DFT results

Within HSE06, Cu₄ZrS₄ (space group No. 121) is found to have a strong-absorption onset (α = 10 μm⁻¹) of 3.267 eV, a reflectance at 589 nm of 24.39 %, an index of refraction at 589 nm of 2.951, an extinction coefficient κ (λ = 589 nm) of 0.000, an index of refraction at 193 nm of 1.993 and an extinction coefficient κ (λ = 193 nm) of 0.734.

CdHg₃MgSe₅ (space group No. 44) was studied in r2SCAN, where its strong-absorption onset (α = 10 μm⁻¹) equals 1.970 eV, its reflectance at 589 nm equals 27.72 %, its index of refraction at 589 nm equals 3.099, its extinction coefficient κ (λ = 589 nm) equals 0.591, its index of refraction at 193 nm equals 1.959 and its extinction coefficient κ (λ = 193 nm) equals 1.471.

BaPb2Te3 (space group P-3m1) (+1% biaxial strain in the (0001) plane, other dimensions held) was studied in r2SCAN, where its strong-absorption onset (α = 10 μm⁻¹) equals 2.136 eV, its reflectance at 589 nm equals 44.04 %, its index of refraction at 589 nm equals 4.916, its extinction coefficient κ (λ = 589 nm) equals 0.375, its index of refraction at 193 nm equals 1.107 and its extinction coefficient κ (λ = 193 nm) equals 1.097.

Within PBEsol, Pb2SnZnS4 (space group Pm) is found to have a strong-absorption onset (α = 10 μm⁻¹) of 1.998 eV, a reflectance at 589 nm of 36.71 %, an index of refraction at 589 nm of 3.952, an extinction coefficient κ (λ = 589 nm) of 0.674, an index of refraction at 193 nm of 1.397 and an extinction coefficient κ (λ = 193 nm) of 1.834.

InS (space group Pnnm) (+3.38% shear strain between [010] and [100]) was studied in TASK, where its strong-absorption onset (α = 10 μm⁻¹) equals 2.832 eV, its reflectance at 589 nm equals 22.76 %, its index of refraction at 589 nm equals 2.824, its extinction coefficient κ (λ = 589 nm) equals 0.000, its index of refraction at 193 nm equals 2.084 and its extinction coefficient κ (λ = 193 nm) equals 1.778.

Within Hartree-Fock, Ag₄C₄N₄Te₃S (space group No. 6) (+4.5% biaxial strain in the (001) plane, other dimensions held) is found to have a strong-absorption onset (α = 10 μm⁻¹) of 8.975 eV, a reflectance at 589 nm of 6.103 %, an index of refraction at 589 nm of 1.656, an index of refraction at 193 nm of 1.814 and an extinction coefficient κ (λ = 193 nm) of 0.000.

Within B3PW91, BeHg₃SeTe₃ (space group No. 38) (at 1 GPa) is found to have a strong-absorption onset (α = 10 μm⁻¹) of 2.351 eV, a reflectance at 589 nm of 28.66 %, an index of refraction at 589 nm of 3.256, an extinction coefficient κ (λ = 589 nm) of 0.377, an index of refraction at 193 nm of 1.989 and an extinction coefficient κ (λ = 193 nm) of 1.891.

Within r2SCAN-L, BaZn₂As₂ (space group No. 164) (+2% biaxial strain in the (0001) plane, other dimensions held) is found to have a strong-absorption onset (α = 10 μm⁻¹) of 1.571 eV, a reflectance at 589 nm of 41.52 %, an index of refraction at 589 nm of 3.945, an extinction coefficient κ (λ = 589 nm) of 1.590, an index of refraction at 193 nm of 1.019 and an extinction coefficient κ (λ = 193 nm) of 2.138.